DFT results

| crystal | symmetry | method | formation energy per atom [eV atom⁻¹] |
|---|---|---|---|
| RbLiMoO4 | P31c, No. 159 | r2SCAN | -2.35 |